With PBEsol ΔSCF on r²SCAN+rVV10 geometries, we obtain for an Al atom (in C3H9Al, which has no bond to the surface; bonded to 3 C) of the adsorbed product of the step O-SiMe3* + Al2Me6 → O-Al2Me5* + SiMe4 (earlier: SiMe3(NMe2) binds at O-H and loses NMe2 as HNMe2) on hydroxyl-covered (0001) face of alpha-Al2O3 bearing 15.3 bridged OH groups per square nanometre (coverage 0.73 per nm²) (remark: not checked against measurements; the product may have lower forms) a core-level Al 2p3/2 binding-energy shift (relative to Al bonded to 4 C in gaseous Al2Me6) of -1.68 eV.